Simulation summary

| crystal | system | theory | remark | result |
|---|---|---|---|---|
| unsupported (110) nanosheet of 6 cation layers taken from the Pbcn polymorph of TiO2 (isostructural with α-PbO2) | 4.5 x 5.5 x 4.9 Å reference cell for hkl, uncovered surfaces | r²SCAN+rVV10 | the same calculation in HSE06 missed its lab check; the k-mesh can miss a band edge | IP (bulk VBM, average of both sides) 7.51 eV |
| slab model of the monoclinic ZrO2 (011) surface (P21/c, free-standing, 8 cation layers) | 1 O replaced by NH on each surface per 38 Å² cell | one-shot HSE06 on r²SCAN+rVV10 orbitals and geometries | this method missed its lab check; sensitive to the arrangement of H; the k-mesh can miss a band edge | IP (bulk VBM, average of both sides) 7.06 eV |
| slab model of the monoclinic HfO2 (111) surface (P21/c, free-standing, 5 cation layers) | 1 O removed per 49 Å² of each surface, with 2 Cl added in place of each | r²SCAN+rVV10 | not checked against measurements; the k-mesh can miss a band edge | ionisation energy (mean of both faces) 7.60 eV; mean electron affinity of the two faces 3.63 eV; calculated bandgap energy (counting any surface states) 3.97 eV |
| free-standing (010) slab of polar orthorhombic (Pca21) Hf0.5Zr0.5O2 with 6 cation layers | polar axis along c, alternating Hf and Zr planes, clean surfaces | HSE06 on r²SCAN+rVV10 geometries | this method missed its lab check; the k-mesh can miss a band edge | IP (bulk VBM, average of both sides) 8.48 eV |
| free-standing (100) slab of polar orthorhombic (Pca21) HfO2 with 6 cation layers | gadolinium substituted for hafnium in the second cation layer, 2 Gd and 1 oxygen vacancy per 51 Å² (1×2) cell, bare surfaces, polar axis along c | r²SCAN+rVV10 | not checked against measurements; the k-mesh can miss a band edge; 4f levels left out | E_vac − E_VBM at the surface closest to the dopants 7.12 eV; ionization energy I of the face farther from the dopants 7.67 eV; electron affinity (EA) at the face closest to the dopants 3.20 eV; χ (surface far from the dopants) 3.75 eV; calculated bandgap energy (counting any surface states) 3.92 eV |